First-principles data

crystal	case	theory	remark	result
CH3CH2CH2CH2* → CH3CH2CH2CH* + H* on Co/Si-terminated CoSi2(110)	-	rev-vdW-DF2	the barrier may be too low, as DFT didn't follow the whole path	C–H distance in the transition state, breaking bond 1.72 angstrom; imaginary frequency of the transition state (magnitude, rigid slab) 397 cm-1; net charge on the adsorbate at the saddle point (Bader partitioning) -1.01 e; ΔZPE‡ (forward) -0.12 eV
the reaction Ni(CH2CHCH2)2* → Ni(CH2CHCH2)(CH2CHCH)* + H* on Ni-terminated δ-Ni2Si(100) (axes b < a < c) precovered with 4.8 I per nm²	1.05 nm² cell	rev-vdW-DF2	-	C–H distance in the transition state, breaking bond 1.88 angstrom; imaginary frequency of the transition state (magnitude, rigid slab) 519 cm-1; net charge on the adsorbate at the saddle point (Bader partitioning) -0.24 e; ΔZPE‡ (forward) -0.16 eV
(CH3)2NNH2* dissociating to CH3N(CH2)NH2* + H* on Ru(0001) at 1.9 chd/nm²	1.59 nm² cell, chd: 1,3-cyclohexadiene	rev-vdW-DF2	-	C–H distance in the transition state, breaking bond 1.40 angstrom; imaginary frequency of the transition state (magnitude, rigid slab) 838 cm-1; net charge on the adsorbate at the saddle point (Bader partitioning) -0.02 e; ΔZPE‡ (forward) -0.15 eV
H abstraction from the hfac ligand, Ir(hfac)(CO)2* → Ir(CF3C(O)CC(CF3)O)(CO)2* + H*, on Al-covered Ir(211) (4.4 nm⁻²)	1.82 nm² cell, hfac: hexafluoroacetylacetonate	rev-vdW-DF2	the barrier may be too high, as the path starts above the reactants' lowest state	C–H distance in the transition state, breaking bond 1.69 angstrom; imaginary frequency of the transition state (magnitude, rigid slab) 831 cm-1; net charge on the adsorbate at the saddle point (Bader partitioning) -2.72 e; ΔZPE‡ (forward) -0.21 eV
reaction Ir(CH2CHCH2)* → Ir(CH2CHCH)* + H* on Si-terminated IrSi(011) (axes b < a < c) precovered with 2.5 Cl per nm²	surface cell area 1.57 nm²	rev-vdW-DF2	the barrier may be too low, as DFT didn't follow the whole path	C–H distance in the transition state, breaking bond 1.67 angstrom; imaginary frequency of the transition state (magnitude, rigid slab) 718 cm-1; net charge on the adsorbate at the saddle point (Bader partitioning) -0.42 e; ΔZPE‡ (forward) -0.21 eV
H transfer from adsorbed CH3CH to the Si/Ti-terminated C54-TiSi2(131) surface (unit cell with a < b < c) to give CH3C* and H*	-	rev-vdW-DF2	-	C–H distance in the transition state, breaking bond 1.64 angstrom; imaginary frequency of the transition state (magnitude, rigid slab) 1067 cm-1; net charge on the adsorbate at the saddle point (Bader partitioning) -1.45 e; ΔZPE‡ (forward) -0.14 eV
elementary step CH3C(CH)O* → CH2C(CH)O* + H* on the Al/Cu-terminated η2-CuAl(001) surface, with cell axes ordered b < c < a	-	rev-vdW-DF2	-	C–H distance in the transition state, breaking bond 1.94 angstrom; imaginary frequency of the transition state (magnitude, rigid slab) 231 cm-1; net charge on the adsorbate at the saddle point (Bader partitioning) -2.04 e; ΔZPE‡ (forward) -0.19 eV
reaction Ni(CH2CHCH2)(Cp)* → Ni(CH2CHCH)(Cp)* + H* on Si-terminated NiSi2(111) precovered with 5.2 I per nm²	surface cell area 1.15 nm²	rev-vdW-DF2	the barrier may be too high, as the path starts above the reactants' lowest state; the barrier may be too low, as DFT didn't follow the whole path	C–H distance in the transition state, breaking bond 1.68 angstrom; imaginary frequency of the transition state (magnitude, rigid slab) 744 cm-1; net charge on the adsorbate at the saddle point (Bader partitioning) -1.00 e; ΔZPE‡ (forward) -0.16 eV
CHNH(ads) → CNH(ads) + H(ads) on Al-terminated D023-ZrAl3(110)	-	rev-vdW-DF2	a much lower path may exist	C–H distance in the transition state, breaking bond 1.69 angstrom; imaginary frequency of the transition state (magnitude, rigid slab) 800 cm-1; net charge on the adsorbate at the saddle point (Bader partitioning) -2.10 e; ΔZPE‡ (forward) -0.19 eV
*(CH3)2NNH2 → *CH3N(CH2)NH2 + *H on CO*-precovered Mo(110), 10.7 CO* nm⁻²	surface cell area 1.12 nm²	rev-vdW-DF2	the barrier may be too high, as the path starts above the reactants' lowest state; further bonds break past the saddle	C–H distance in the transition state, breaking bond 1.60 angstrom; imaginary frequency of the transition state (magnitude, rigid slab) 685 cm-1; net charge on the adsorbate at the saddle point (Bader partitioning) 0.19 e; ΔZPE‡ (forward) -0.23 eV
surface reaction CH3NC(CH3)NCH* + O* ⟶ CH3NC(CH3)NC* + OH* on the Co(0001) slab	-	rev-vdW-DF2	-	C–H distance in the transition state, breaking bond 1.40 angstrom; d_TS(H-O), forming bond 1.29 angstrom; imaginary frequency of the transition state (magnitude, rigid slab) 1541 cm-1; net charge on the adsorbate at the saddle point (Bader partitioning) -1.41 e; ΔZPE‡ (forward) -0.16 eV
the reaction (EtCp)* → cyclo[C(CHCH3)CHCHCHCH]* + H* on Rh(100)	-	rev-vdW-DF2	-	C–H distance in the transition state, breaking bond 1.39 angstrom; imaginary frequency of the transition state (magnitude, rigid slab) 506 cm-1; net charge on the adsorbate at the saddle point (Bader partitioning) -0.13 e; ΔZPE‡ (forward) -0.14 eV
CH3C(CH2)NH* → CH2C(CH2)NH* + H* on Hf/N-terminated HfN(100)	-	rev-vdW-DF2	-	C–H distance in the transition state, breaking bond 1.72 angstrom; imaginary frequency of the transition state (magnitude, rigid slab) 970 cm-1; net charge on the adsorbate at the saddle point (Bader partitioning) -1.29 e; ΔZPE‡ (forward) -0.21 eV
surface reaction Ta(CH3)(a) → Ta(CH2)(a) + H(a) on the N termination of ε-TaN(10-11)	-	rev-vdW-DF2	-	C–H distance in the transition state, breaking bond 1.52 angstrom; imaginary frequency of the transition state (magnitude, rigid slab) 1018 cm-1; net charge on the adsorbate at the saddle point (Bader partitioning) 0.48 e; ΔZPE‡ (forward) -0.08 eV
surface reaction CH3CHCH2N(CH3)CH3_ads → CH3N(CH3)CH2CHCH2_ads + H_ads on NiSi(010) terminated by both Ni and Si atoms (axis convention b < a < c)	-	rev-vdW-DF2	-	C–H distance in the transition state, breaking bond 1.73 angstrom; imaginary frequency of the transition state (magnitude, rigid slab) 669 cm-1; net charge on the adsorbate at the saddle point (Bader partitioning) -0.86 e; ΔZPE‡ (forward) -0.18 eV
*HCO → *CO + *H on Mo5Si3(110) (Si-terminated)	-	rev-vdW-DF2	-	C–H distance in the transition state, breaking bond 1.20 angstrom; imaginary frequency of the transition state (magnitude, rigid slab) 304 cm-1; net charge on the adsorbate at the saddle point (Bader partitioning) -0.70 e; ΔZPE‡ (forward) -0.08 eV
*CH2CHCH → *CHCHCH + *H on Ni2Al3(10-11) (Al-terminated)	-	rev-vdW-DF2	-	C–H distance in the transition state, breaking bond 1.71 angstrom; imaginary frequency of the transition state (magnitude, rigid slab) 902 cm-1; net charge on the adsorbate at the saddle point (Bader partitioning) -2.34 e; ΔZPE‡ (forward) -0.19 eV
*CHCHCH → *CHCHC + *H on NiAl(100) (Al-terminated)	-	rev-vdW-DF2	-	C–H distance in the transition state, breaking bond 1.82 angstrom; imaginary frequency of the transition state (magnitude, rigid slab) 1243 cm-1; net charge on the adsorbate at the saddle point (Bader partitioning) -2.81 e; ΔZPE‡ (forward) -0.22 eV
reaction (Cp)* → cyclo[CCHCHCHCH]* + H* on Mo/N-terminated β-Mo2N(001)	-	rev-vdW-DF2	-	C–H distance in the transition state, breaking bond 1.72 angstrom; imaginary frequency of the transition state (magnitude, rigid slab) 777 cm-1; net charge on the adsorbate at the saddle point (Bader partitioning) -1.04 e; ΔZPE‡ (forward) -0.13 eV
H loss from cyclo[C(CC)CCHCHCH]* to the surface, giving cyclo[C(CC)CCCHCH]* + H*, on Al/Ru-terminated RuAl(110)	-	rev-vdW-DF2	-	C–H distance in the transition state, breaking bond 1.58 angstrom; imaginary frequency of the transition state (magnitude, rigid slab) 923 cm-1; net charge on the adsorbate at the saddle point (Bader partitioning) -2.03 e; ΔZPE‡ (forward) -0.17 eV
formation of CH2CHC* and H* from adsorbed CH3CHC on (010)-oriented ScSi with Sc/Si surface termination (Miller indices for c < a < b)	-	rev-vdW-DF2	-	C–H distance in the transition state, breaking bond 1.79 angstrom; imaginary frequency of the transition state (magnitude, rigid slab) 829 cm-1; net charge on the adsorbate at the saddle point (Bader partitioning) -2.23 e; ΔZPE‡ (forward) -0.15 eV
the reaction Mo(N(CH3)2)4* → Mo(CH3NCH2)(N(CH3)2)3* + H* on Si-terminated tetragonal MoSi2(112) precovered with 6.1 Cl per nm²	1.65 nm² cell	rev-vdW-DF2	the surface itself rearranges; the layer rearranges into a higher form than its reference, and a lower one may exist; the search may have missed a lower arrangement of the layer; may include a further rebuilding of the surface	C–H distance in the transition state, breaking bond 1.63 angstrom; imaginary frequency of the transition state (magnitude, rigid slab) 972 cm-1; net charge on the adsorbate at the saddle point (Bader partitioning) -0.54 e; ΔZPE‡ (forward) -0.03 eV